DFT results

Ag5Sc [C2/m] / PET-MAD-S 1.6 (machine-learned potential) / heat of formation -0.1 eV/atom
Al3PAs2 [P-3m1] / GFN1-xTB (tight binding) (remark: without LO-TO splitting) / maximum zone-center phonon frequency (no LO-TO splitting) 279 1/cm
ordered Sn0.5Ge0.5 [Amm2], under uniaxial strain of -0.5% in the [100] direction / PET-OMAD-S (machine-learned potential) / E_strained − E_unstrained 0.026 meV atom⁻¹ / uniaxial tensile stress (negative in compression) -0.060 GPa
Cu3Mo13 [Amm2] / PBEsol / mean atomic volume 15 Å^3/atom
Cr2ScGe2 [I4/mmm], (001) plane strained biaxially by -1.5% / PBEsol / total magnetic moment per atom 0.0 Bohr magnetons per atom
layered perovskite VSr2O4, (100) plane strained biaxially by -0.5% / HSE06 (remark: doubtful: the cells may be in different spin or electronic states, so their differences needn't come from the stated change) / largest on-site spin moment 0.946 Bohr magnetons
Pt3SSe3Te2 [Cm] / MACE-MPA-0 (machine-learned potential) (remark: doubtful: it includes the strain energy of another functional's geometry) / heat of formation -0.4 eV/atom
Sr2Co3Ag4 [Fmmm] / HSE12 (remark: not the ground state) / DOS near EF (about ±0.2 eV) 0.233 states/eV per atom / spin polarization near the Fermi level 9.21 % / largest on-site spin moment 1.931 Bohr magnetons